DFT results

RPBE//r2SCAN+rVV10 run on amorphous SiO2 with 1.4 free OH per nm², reaction Si* + GeCl4(g) → [1 Ge in Si's place]* + SiCl4(g) at a top Si atom (originally bonded to 4 O), 1.45 nm² cell (remark: not checked against measurements; one patch of a glass that a learned potential made; the site is in a strained three-membered ring; the surface is metastable, as it has a lower form) finished: reaction energy of the conversion = 1.58 eV
ωB97M-V//r2SCAN+rVV10 run on bare (100) facet of MnO, reaction Mn* + SiCl4(g) → [1 Si in Mn's place, with 2 Cl adsorbed]* + MnCl2(g) at a top Mn atom (originally bonded to 5 O), 1.35 nm^2 surface supercell (remark: not checked against measurements) finished: reaction energy of the conversion = -1.56 eV
RPBE//r2SCAN+rVV10 run on bare r-GeO2(110) (r = rutile), reaction Ge* + 2 Al(CH3)3(g) → [2 Al in Ge's place, with 2 CH3 adsorbed]* + Ge(CH3)4(g) at a top Ge atom (originally bonded to 5 O), 1.43 nm^2 surface supercell (remark: not checked against measurements; a state may be metastable; sensitive to the slab's thickness) finished: reaction energy of the conversion = -7.39 eV
RPBE//r2SCAN+rVV10 run on clean bixbyite Y2O3(111), reaction Y* + B(CH3)3(g) → [1 B in Y's place]* + Y(CH3)3(g) at a top Y atom (originally bonded to 5 O), 1.94 nm^2 surface supercell (remark: not checked against measurements) finished: reaction energy of the conversion = 5.47 eV